Task: estimate the r2SCAN+rVV10 on rescaled r2SCAN geometries result for S hopping between interstitial positions in Ti in P6_3/mmc (remark: not checked against measurements).
Answer: migration barrier for diffusion within the (001) plane (without zero-point energy) 1.17 eV and migration barrier for diffusion within the (001) plane (with zero-point energy from r2SCAN) 1.15 eV